Simulation summary

Within transition-state theory on rev-vdW-DF2//r2SCAN+rVV10, the reaction CoCp(CO)2 → Co(C5H5)(CO)* + CO (CoCp(CO)2 = dicarbonyl(cyclopentadienyl)cobalt) at a full inhibitor layer of acetic acid (bound by AcOH + OH* → C2H3O2* + H2O; 0.7 per nm²) on methylated amorphous SiO2 (a model of SiOCH), with 2.8 Si-CH3 and 1.4 OH per nm² (1.45 nm² cell, gas at 10 Pa) (remark: not checked against measurements; one patch of a glass that a learned potential made; the slab may have a lower form; with estimated vibrations) is found to have an E_a(from adsorbed state, 250 °C) in the Arrhenius rate law of 2.12 eV, a log10 of the first-order rate constant for reaction of the adsorbed species, in s⁻¹, at 250 °C of -7.9, a log10 of the reverse rate constant in s⁻¹ at 250 °C of 11.1 and a log10 of the probability of reaction per gas-surface collision at 250 °C of -20.6.